Simulation summary

| Compound | Space group | System | Functional | Result |
|---|---|---|---|---|
| MoPt2 | Immm, no. 71 | 4 GPa | AM05 | density of states within about 0.2 eV of the Fermi energy 0.600 states/eV per atom; mean carrier speed at the Fermi energy 5.435 10⁵ m/s |
| ordered Sn0.5Si1.5O3 | R-3, no. 148 | - | DD-r²SCANH | calculated energy band gap 2.4 eV |